cubic diamond (C), Ag on a lattice site, charge +2, spin 1/2, about C3v symmetry, nucleus: C with 4 C at 1.52 to 1.55 Å, 2.25 Å from the atom with the most spin, mean of 3 alike | PBEsol on HSE06 geometries | isotropic ¹³C hyperfine coupling a 31.6 MHz | axial ¹³C hyperfine coupling b (A∥ = a + 2b) 5.11 MHz | net spin on the atom (in its Voronoi cell) 0.040 electrons
hydroxylated monoclinic HfO2 (-111) facet with 2.3 terminal OH and 2.3 μ-OH groups per nm², Cl atom (bonded to Nb; Cl-Nb 2.32 Å; one of 2 alike) of intact adsorbed NbCl5, adsorbate coverage of 0.76 per nm² | r²SCAN+rVV10 (remark: a bond of the surface opens) | height above the adsorbate-free surface's top heavy atom 1.7 Å
uncovered (0001) face of cobalt, surface Co atom (bonded to H and 9 Co, and to Si of the adsorbate; 0.1 Å above the adsorbate-free surface's top heavy atom; one of 4 alike) beside intact adsorbed Si2H6, adsorbate coverage of 1.19 per nm² | r²SCAN ΔSCF on r²SCAN+rVV10 geometries (remark: its lab check passed, but had no case like this; partly dissociated, with a bond stretched by over 18%; at best metastable, as a reacted form is lower; about the mean of a spin-split line) | core-level Co 2p3/2 binding-energy shift (relative to the substrate's own line) 0.04 eV | initial-state part of the Co 2p3/2 shift (relative to the substrate's own line) -0.16 eV | final-state (screening) part of the Co 2p3/2 shift (relative to the substrate's own line) 0.20 eV
amorphous SiO2 with free OH at a surface density of 1.4 groups/nm², one impact of a neutral 25 eV Ar atom, incident along the normal, aimed at a point 0.1 Å from the highest Si atom, on a line that passes 1.28 Å from O at the top and 1.96 Å from H 0.1 Å above the top, slab at 0 K | r²SCAN molecular dynamics (remark: the total energy wasn't well conserved; one trajectory, not a mean; a learned potential made the glass) | greatest recoil energy of any of the slab's O atoms 5.43 eV | greatest recoil energy of any of the slab's Si atoms 3.86 eV | greatest recoil energy of any of the slab's H atoms 0.71 eV